A substitutional palladium impurity at the tungsten site (PdW) (site 2 of 2) in orthorhombic TiW₂NbO₈ (Pmm2) (1 of 4 replaced) was studied in r2SCAN (remark: doubtful: the average over energy may be far from the value at the Fermi level itself, and can even change the other way), where its N(E) within ~0.4 eV of EF equals 0.378 states/eV per atom.